Computed values

crystal & space group & system & theory & result \\
\hline
Hf3Zr3Co4Si6 & Amm2 & - & r²SCAN & lattice constant a 12.80 Å; lattice constant b 3.815 Å; lattice constant c 9.959 Å \\
Pd$_4$Sr$_2$GeAs$_3$ & #115 & - & r²SCAN & lattice constant a 4.410 Å; lattice constant c 10.22 Å \\
iron disilicide (FeSi$_2$) & #64 & $\mathrm{Pb_{Fe}}$ center (site 1 of 2), substitution level 1/8 & r²SCAN & lattice constant a 10.40 Å; lattice constant b 7.855 Å; lattice constant c 8.034 Å; mean distance from the doped site to its 8 nearest neighbours 2.765 Å; change in volume per atom 10.44 % \\
MgPd2Au5 & Pbam & - & r²SCAN & lattice constant a 5.741 Å; lattice constant b 11.48 Å; lattice constant c 4.044 Å \\